Calculated properties

Compound & System & Theory & Remark & Result \\
\hline
gaseous Ni(OAc)2⁻ & doublet, anion of: bis(acetato)nickel & ωB97X-D3(BJ) & - & smallest nickel–oxygen internuclear separation (central atom to ligand) 2.135 Å; center-to-ligand d$_{max}$(Ni–O) 2.166 Å; smallest angle between two Ni–O bonds at the same Ni atom 62 degrees; θ$_{max}$(O–Ni–O) 180 degrees \\
As(OEt)3 adsorbed on hydroxylated α-Al2O3(0001), with 15.3 bridging OH per nm² & molecular adsorption, coverage 0.73 nm⁻² & HSE06-D3//r²SCAN+rVV10 & not checked against measurements & adsorption energy E$_{ads}$ (negative = exothermic) -1.21 eV \\
amorphous TiO$_2$ surface bearing 4.1 OH groups per nm² & reaction [C6H6N]* + MoCl5 → Cl* + [C6H6N]MoCl4 at a full inhibitor layer of aniline (bound by aniline + OH* → C6H6N* + H2O; 2.7 per nm²), less one molecule per cell,, in-plane cell area 1.46 nm² & HSE06-D3(BJ)//r²SCAN+rVV10 & not checked against measurements; one patch of a glass that a learned potential made; the separated products may be too high & ΔE, separated reactants → separated products -0.91 eV \\
wurtzite GaN co-doped with Zn (16.7% of cation sites) and Ti (16.7% of cation sites) & σ = 0, monodomain, single SQS configuration, Ga$_{32}$Zn$_8$Ti$_8$N$_{48}$ & r²SCAN+rVV10 & not checked against measurements & piezoelectric tensor element e33 0.97 C/m2; piezoelectric tensor element e31 -0.42 C/m2; piezoelectric tensor element e15 -0.23 C/m2; e31,f piezoelectric coefficient of a substrate-clamped film -0.76 C/m2 \\